DFT results

1. PtTe2 on WSSe: HSE06 with r2SCAN's spin-orbit shift computed band gap of WSSe 1.904 eV, computed band gap of PtTe2 0.646 eV
2. PtSe2 on Mo0.25W0.75S2: HSE06 with r2SCAN's spin-orbit shift computed band gap of Mo0.25W0.75S2 2.048 eV, computed band gap of PtSe2 1.741 eV